monoclinic Bi2ScAgLi2 in Cm, #8 / DFT (r2SCAN) (remark: doubtful: it includes the strain energy of another functional's geometry) / energy of mixing from Li3ScBi2 and Ag3ScBi2 in the P-3m1 structure -14.03 meV/atom